DFT results

PBEsol+DMFT run on hexagonal Nb2MgB6 (P6/mmm, no. 191) finished: maximum long-time d-shell magnetic moment in the paramagnetic phase = 0.047 Bohr magnetons, largest equal-time local magnetic moment of any d shell = 1.677 Bohr magnetons, m*/m_band = 1.053
PBEsol+DMFT run on Zr2PdCu2 (I4/mmm) finished: maximum long-time d-shell magnetic moment in the paramagnetic phase = 0.021 Bohr magnetons, largest equal-time local magnetic moment of any d shell = 0.792 Bohr magnetons, m*/m_band = 1.006
PBEsol+DMFT run on Ag2LiRhH6 (P-3m1) finished: maximum long-time d-shell magnetic moment in the paramagnetic phase = 0.000 Bohr magnetons, largest equal-time local magnetic moment of any d shell = 1.071 Bohr magnetons
PBEsol+DMFT run on ScV3Ru4 (P4/mmm) finished: maximum long-time d-shell magnetic moment in the paramagnetic phase = 0.384 Bohr magnetons, largest equal-time local magnetic moment of any d shell = 1.889 Bohr magnetons, m*/m_band = 1.319
PBEsol+DMFT run on tetragonal Mn2CoFe3 (P4/mmm, no. 123), at 2.5 GPa finished: maximum long-time d-shell magnetic moment in the paramagnetic phase = 0.791 Bohr magnetons, largest equal-time local magnetic moment of any d shell = 2.143 Bohr magnetons, m*/m_band = 1.903
PBEsol+DMFT run on hexagonal MoWTa2P4 (P-6m2, no. 187) finished: maximum long-time d-shell magnetic moment in the paramagnetic phase = 0.092 Bohr magnetons, largest equal-time local magnetic moment of any d shell = 1.736 Bohr magnetons, m*/m_band = 1.032
PBEsol+DMFT run on rhombohedral Ni3Al2As (R-3m, no. 166), keeping the Mg2Ni3As lattice finished: maximum long-time d-shell magnetic moment in the paramagnetic phase = 0.062 Bohr magnetons, largest equal-time local magnetic moment of any d shell = 0.979 Bohr magnetons, m*/m_band = 1.258
PBEsol+DMFT run on orthorhombic MoHf2N3 (Immm, no. 71) finished: maximum long-time d-shell magnetic moment in the paramagnetic phase = 0.223 Bohr magnetons, largest equal-time local magnetic moment of any d shell = 1.619 Bohr magnetons, m*/m_band = 1.173
PBEsol+DMFT run on tetragonal Rh4Cr (I4/m, no. 87) finished: maximum long-time d-shell magnetic moment in the paramagnetic phase = 1.836 Bohr magnetons, largest equal-time local magnetic moment of any d shell = 2.758 Bohr magnetons, m*/m_band = 2.119
PBEsol+DMFT run on AlFe2B2 MAB phase finished: maximum long-time d-shell magnetic moment in the paramagnetic phase = 0.725 Bohr magnetons, largest equal-time local magnetic moment of any d shell = 1.793 Bohr magnetons, m*/m_band = 2.230
PBEsol+DMFT run on Mo2W5 (R-3m) finished: maximum long-time d-shell magnetic moment in the paramagnetic phase = 0.000 Bohr magnetons, largest equal-time local magnetic moment of any d shell = 1.715 Bohr magnetons, m*/m_band = 1.027
PBEsol+DMFT run on tetragonal WNb2 (I4/mmm, no. 139) finished: maximum long-time d-shell magnetic moment in the paramagnetic phase = 0.087 Bohr magnetons, largest equal-time local magnetic moment of any d shell = 1.723 Bohr magnetons, m*/m_band = 1.064
PBEsol+DMFT run on hexagonal C40 TiSi2 finished: maximum long-time d-shell magnetic moment in the paramagnetic phase = 0.040 Bohr magnetons, largest equal-time local magnetic moment of any d shell = 1.636 Bohr magnetons, m*/m_band = 1.095
PBEsol+DMFT run on TiSiC2 (P-4m2), +0.8% uniaxial strain along [100] finished: maximum long-time d-shell magnetic moment in the paramagnetic phase = 0.025 Bohr magnetons, largest equal-time local magnetic moment of any d shell = 1.440 Bohr magnetons
PBEsol+DMFT run on cubic SnNi3N (Pm-3m, no. 221) finished: maximum long-time d-shell magnetic moment in the paramagnetic phase = 0.070 Bohr magnetons, largest equal-time local magnetic moment of any d shell = 1.017 Bohr magnetons, m*/m_band = 1.308
PBEsol+DMFT run on rhombohedral VW3C2N2 (R-3m, no. 166) finished: maximum long-time d-shell magnetic moment in the paramagnetic phase = 1.086 Bohr magnetons, largest equal-time local magnetic moment of any d shell = 2.036 Bohr magnetons, m*/m_band = 1.672
PBEsol+DMFT run on LuPd4In (F-43m) finished: maximum long-time d-shell magnetic moment in the paramagnetic phase = 0.019 Bohr magnetons, largest equal-time local magnetic moment of any d shell = 0.710 Bohr magnetons, m*/m_band = 1.029
PBEsol+DMFT run on orthorhombic In2TiY2 (Immm, no. 71), keeping the Y2ScIn2 lattice finished: maximum long-time d-shell magnetic moment in the paramagnetic phase = 0.810 Bohr magnetons, largest equal-time local magnetic moment of any d shell = 1.808 Bohr magnetons, m*/m_band = 1.372
PBEsol+DMFT run on ZrCoZn (Cmcm) finished: maximum long-time d-shell magnetic moment in the paramagnetic phase = 0.098 Bohr magnetons, largest equal-time local magnetic moment of any d shell = 1.409 Bohr magnetons, m*/m_band = 1.173
PBEsol+DMFT run on rhombohedral Ni2PtSi4 (R-3m, no. 166), at 3 GPa finished: maximum long-time d-shell magnetic moment in the paramagnetic phase = 0.020 Bohr magnetons, largest equal-time local magnetic moment of any d shell = 0.967 Bohr magnetons, m*/m_band = 1.040
PBEsol+DMFT run on hexagonal MoSnS2Se2 (P-6m2, no. 187) finished: maximum long-time d-shell magnetic moment in the paramagnetic phase = 0.053 Bohr magnetons, largest equal-time local magnetic moment of any d shell = 1.780 Bohr magnetons
PBEsol+DMFT run on hexagonal FeGe (P6/mmm), -3% biaxial strain in the (10-10) plane finished: maximum long-time d-shell magnetic moment in the paramagnetic phase = 1.178 Bohr magnetons, largest equal-time local magnetic moment of any d shell = 1.991 Bohr magnetons, m*/m_band = 2.692
PBEsol+DMFT run on tetragonal CrRb2Br4 (I4/mmm, no. 139) finished: maximum long-time d-shell magnetic moment in the paramagnetic phase = 3.968 Bohr magnetons, largest equal-time local magnetic moment of any d shell = 4.035 Bohr magnetons
PBEsol+DMFT run on ZrV2N (P4/nmm) finished: maximum long-time d-shell magnetic moment in the paramagnetic phase = 0.425 Bohr magnetons, largest equal-time local magnetic moment of any d shell = 1.932 Bohr magnetons, m*/m_band = 1.351